Calculated properties

formula & system & theory & remark & binding energy (positive if bound) relative to a free NH2 radical (charge 0 before and after) [eV] \\
\hline
As dangling bond (backed by one Al, one Ga and one In) with added NH2 near the interface of Al2O3 on As-terminated In0.5Ga0.5As(001) & 0.8 Å into In0.5Ga0.5As from its As-terminated (001) underside, which forms interface 2 with Al2O3 & r2SCAN & one site in one model; the carrier is trapped on other atoms nearby; the site was built around H, so may be tight; a lower structure may be missing; the passivant also bonds to other atoms; not checked against measurements & 2.99 \\